Computed values

Crystal & Symmetry & Case & Method & Remark & Bulk modulus [GPa] \\
\hline
monoclinic magnesium lead tin telluride (Mg$_{2}$PbSnTe$_{4}$) & P2/m & - & PET-OMat-S (machine-learned potential) & - & 42 \\
tetragonal gold gallium sulfide (AuGaS$_{2}$) & P4$_{2}$/m & on the lattice of AuAlS2 & DFT-PBEsol & doubtful: it relaxed to a cell whose proportions differ from the given one's by over 8% & 15 \\
tetragonal intermetallic CaIn$_{2}$Bi & P4/mmm & - & WC & - & 39 \\
orthorhombic Co$_{6}$HfTaTiSi$_{6}$ & Fmm2 & - & PET-OMat-S (machine-learned potential) & - & 188 \\
cubic sodium lanthanum tantalum oxide (NaLaTa$_{2}$O$_{6}$) & Fm$\bar{3}$m & - & DFT-PBEsol & - & 211 \\
trigonal La$_{2}$GeBr$_{2}$ & P$\bar{3}$m1 & - & r2SCAN+D3(BJ) & - & 27 \\
tetragonal intermetallic WPtNi$_{6}$ & P4/mmm & - & EAM (force field) & - & 213 \\
tetragonal intermetallic Mo$_{5}$W$_{4}$Al & P4/mmm & - & hybrid DFT (HSE06) & - & 269 \\
Sc3Au2Zn2Sn2 & Cm & - & SevenNet-0 (machine-learned potential) & - & 77 \\
Al6VCrMn8 & I4/mmm & - & DFT-PBEsol & doubtful & 185 \\
cubic intermetallic HfMnIrRh & F$\bar{4}$3m & - & DFT (r2SCAN) & - & 204 \\
monoclinic intermetallic TaCo$_{2}$ & C2/m & - & PET-OMat-S (machine-learned potential) & - & 222 \\